Calculations on the recoil ejection of F from the surface of pristine Mo(110) after an uptake of 3.6 F atoms nm⁻² (outward normal impulse on an outermost fluorine atom bound to the surface via 3 molybdenum neighbors, recoil energy 5.69 eV, one trajectory in a 0.84 nm² simulation cell at 0 K) with r2SCAN molecular dynamics (remark: the fragment may still share charge with the slab where its flight was stopped) yield a F<sub>restoring</sub> on F at t = 7.26 fs of 2.45 eV/Å, a F<sub>restoring</sub> on F at t = 15.44 fs of 2.38 eV/Å, a F<sub>restoring</sub> on F at t = 23.42 fs of 1.89 eV/Å, a F<sub>restoring</sub> on F at t = 34.85 fs of 1.24 eV/Å, a F<sub>restoring</sub> on F at t = 48.52 fs of 0.59 eV/Å and a F<sub>restoring</sub> on F at t = 61.16 fs of 0.40 eV/Å.